Calculated properties

According to GGA-PBE, MnP-type NiSi (under +4.5% shear between [100] and [001]) has an average nearest-neighbour interatomic distance of 2.283 Å, a smallest first-neighbour distance of nickel of 2.251 Å and a longest Ni–neighbour distance in the first coordination sphere of 2.719 Å.